r²SCAN gives orthorhombic Na2BO3H (space group No. 62) a density of 2.41 g/cm^3, an energy relative to the most stable decomposition products of -18 meV/atom and a cohesive energy of 4.78 eV per atom.
r2SCAN+rVV10 predicts that trigonal Th2PtNCl (space group No. 164) has a density of 9.71 g/cm^3, an energy relative to the most stable decomposition products of 355 meV/atom, a cohesive energy of 6.65 eV per atom and a N(E_F) of 0.38 per eV per atom.
GGA-PBE predicts that LiH (space group I-43d) has a density of 0.68 g/cm^3, an energy relative to the most stable decomposition products of 109 meV/atom and a cohesive energy of 2.25 eV per atom. As measured, LiH (Fm-3m) has a cohesive energy of 112.1 kcal/mol. As measured, LiH (rock salt, Fm-3m) has a density of 0.77 g/cm³ (X-ray density).
LDA gives tetragonal GeP2 (space group No. 113) a density of 3.93 g/cm^3.
r2SCAN+D3 predicts that monoclinic Mg(OH)2·H2O (space group No. 4) has a density of 2.33 g/cm^3 and an energy relative to the most stable decomposition products of 48 meV/atom.
r²SCAN predicts that orthorhombic UO2Br2 (space group No. 62) has a density of 6.05 g/cm^3, an energy relative to the most stable decomposition products of -13 meV/atom and a cohesive energy of 5.14 eV per atom.
r²SCAN gives Ta3C2N (space group P63/mmc) a density of 14.51 g/cm^3, a cohesive energy of 8.12 eV per atom and a N(E_F) of 0.356 per eV per atom.
r²SCAN gives orthorhombic ZnCdNI (space group No. 62) a density of 5.86 g/cm^3 and a cohesive energy of 2.39 eV per atom.
r2SCAN+U gives Na4FeOF4 (space group P-1) a density of 3.35 g/cm^3 and an energy relative to the most stable decomposition products of 65 meV/atom.
r2SCAN+rVV10 predicts that tetragonal BiGdO2Br2 (space group No. 99) has a density of 7.57 g/cm^3, an energy relative to the most stable decomposition products of 3 meV/atom and a cohesive energy of 4.83 eV per atom.
r2SCAN+D4 predicts that triclinic PtTeCl (space group No. 2) has a density of 7.63 g/cm^3 and an energy relative to the most stable decomposition products of 209 meV/atom.
r²SCAN predicts that double perovskite NbScBa2O6 has a density of 6.04 g/cm^3, an energy relative to the most stable decomposition products of -88 meV/atom and a cohesive energy of 6.58 eV per atom.
r²SCAN predicts that monoclinic Mn2BiLaO6 (space group No. 5) has a density of 7.59 g/cm^3, an energy relative to the most stable decomposition products of 24 meV/atom, a cohesive energy of 5.31 eV per atom and a N(E_F) of 0.06 per eV per atom.
r²SCAN gives Ba3Zr2Os2O12 (space group P63/mmc) a density of 6.91 g/cm^3, an energy relative to the most stable decomposition products of 30 meV/atom and a cohesive energy of 6.24 eV per atom.
r2SCAN+rVV10 predicts that orthorhombic MnCuI3 (space group No. 20) has a density of 5.02 g/cm^3 and a cohesive energy of 2.91 eV per atom.
r²SCAN predicts that hexagonal Al3BC (space group No. 194) has a density of 2.80 g/cm^3, an energy relative to the most stable decomposition products of 159 meV/atom, a cohesive energy of 4.95 eV per atom and a N(E_F) of 0.11 per eV per atom.
r2SCAN+rVV10 gives monoclinic AlCsSiO4 (space group No. 12) a density of 3.72 g/cm^3, an energy relative to the most stable decomposition products of 17 meV/atom and a cohesive energy of 6.03 eV per atom.
r²SCAN gives trigonal Cd3P2 (space group No. 164) (no spin) a density of 6.18 g/cm^3, a cohesive energy of 2.06 eV per atom and a N(E_F) of 0.089 per eV per atom. Measurements on Cd3P2 (tetragonal Zn3P2 type, P42/nmc) find a density of 5.6 g/cm³ (X-ray).
r2SCAN+rVV10 gives monoclinic CuPb2O2Br (space group No. 12) a density of 7.58 g/cm^3, an energy relative to the most stable decomposition products of 51 meV/atom and a cohesive energy of 3.95 eV per atom.
r²SCAN predicts that orthorhombic In2PtCaSr4 (space group No. 69) has a density of 4.79 g/cm^3, an energy relative to the most stable decomposition products of 20 meV/atom, a cohesive energy of 3.04 eV per atom and a N(E_F) of 0.42 per eV per atom.
r2SCAN+rVV10 predicts that GaAlN2 (space group P3m1) has a density of 4.77 g/cm^3, an energy relative to the most stable decomposition products of 8 meV/atom and a cohesive energy of 5.28 eV per atom.
r²SCAN predicts that hexagonal SnInCl3 (space group No. 186) has a density of 2.29 g/cm^3, an energy relative to the most stable decomposition products of 97 meV/atom and a cohesive energy of 2.93 eV per atom.
r2SCAN+U predicts that Li3Fe2InO6 (space group C2/m) has a density of 4.87 g/cm^3 and an energy relative to the most stable decomposition products of 43 meV/atom.
r2SCAN+U predicts that orthorhombic MnNiO3 (space group No. 65) has a density of 5.62 g/cm^3 and an energy relative to the most stable decomposition products of 132 meV/atom.
r²SCAN predicts that Na4CoO4 (space group P-1) has a density of 2.94 g/cm^3, an energy relative to the most stable decomposition products of -75 meV/atom and a cohesive energy of 3.79 eV per atom. Measurements on it find a density of 2.87 g/cm³ (triclinic, directly measured, not X-ray density).
r²SCAN gives orthorhombic CrAgLiO4 (space group No. 74) a density of 4.73 g/cm^3, an energy relative to the most stable decomposition products of 42 meV/atom and a cohesive energy of 4.37 eV per atom.
r²SCAN gives rhombohedral Eu2PCl (space group No. 166) a density of 5.65 g/cm^3, an energy relative to the most stable decomposition products of -46 meV/atom, a cohesive energy of 4.21 eV per atom and a N(E_F) of 0.36 per eV per atom.
r²SCAN predicts that rhombohedral KFeC2O6 (space group No. 148) has a density of 2.93 g/cm^3, an energy relative to the most stable decomposition products of -57 meV/atom and a cohesive energy of 5.45 eV per atom.
GGA-PBE predicts that LaPSe (space group Pnma) has a density of 5.66 g/cm^3, a cohesive energy of 4.94 eV per atom and a N(E_F) of 0.04 per eV per atom.
r²SCAN predicts that hexagonal Y3LaCaSi3O13 (space group No. 173) has a density of 4.65 g/cm^3 and a cohesive energy of 6.87 eV per atom.
r2SCAN+U gives orthorhombic VBe2F7 (space group No. 74) a density of 1.44 g/cm^3 and an energy relative to the most stable decomposition products of 43 meV/atom.
r2SCAN+rVV10 predicts that orthorhombic HgBa2As2 (space group No. 36) has a density of 6.45 g/cm^3, an energy relative to the most stable decomposition products of -29 meV/atom and a cohesive energy of 3.36 eV per atom.